First-principles data

According to ωB97X-D3(BJ), gaseous Ru(CO)3(py) (name: tricarbonyl(pyridine)ruthenium) has a ZPE correction of 3.185 eV.
According to PBEsol + a wind-force scattering model, the jump of one host Si atom into a neighboring Si vacancy in TiSi (Pnma) (3.42 Å jump with fractional vector 0.5, 0, -0.21) (remark: the same calculation in r2SCAN missed its lab check; may be far off, as the crystal has few carriers; its sign is often wrong in transition metals) has a wind effective charge–resistivity product K for current along the hop direction (negative if the atom is pushed with the electrons) of 87 micro-ohm cm.